Calculated properties

According to r2SCAN on r2SCAN+rVV10 geometries, a surface N atom (bonded to 3 Si; 0.4 Å below the adsorbate-free surface's top heavy atom; one of 2 alike) beside reacted WF6 (split into F4W (on N and Si) and 2 × F (on Si)) on bare (0001)-oriented β-Si3N4 surface (coverage 0.67 per nm²) (remark: the surface is metastable, as it has a lower form; other products may be lower) has a ground-state Bader charge of N of -2.24 e, a Q_Bader of N (final state, incl. core-hole charge) of -1.68 e and an initial-state ΔBE(N 1s) range across like atoms (max − min) of 0.12 eV.
According to r2SCAN on r2SCAN+rVV10 geometries, an N atom (in C6H16NSi; bonded to 2 C and Si; accepting an H bond from O) of the adsorbed product of the step O-H* + SiMe3(NEt2) → O-SiMe2(NEt2)* + CH4 on a-SiO2 with OH coverage of 4.1 nm⁻² (coverage 0.69 per nm²) (remark: one small patch, and a learned potential made the glass; the surface is metastable, as it has a lower form; the product may have lower forms) has a ground-state Bader charge of N of -1.51 e, a Q_Bader of N (final state, incl. core-hole charge) of -1.32 e and a Bader electrons gained by the adsorbate upon core-hole creation (overestimates the charge transfer) of 0.12.
At the r2SCAN on r2SCAN+rVV10 geometries level, an N atom (in C6H18HfN3; bonded to 2 C and Hf; one of 2 alike) of the adsorbed product of the step Hf(NMe2)4 → Hf(NMe2)3* + NMe2* on Ru(0001), with a quarter layer of O in hcp hollows (2×2) (coverage 0.99 per nm²) (remark: the product may have lower forms) shows a ground-state Bader charge of N of -1.27 e and an initial-state ΔBE(N 1s) range across like atoms (max − min) of 0.11 eV.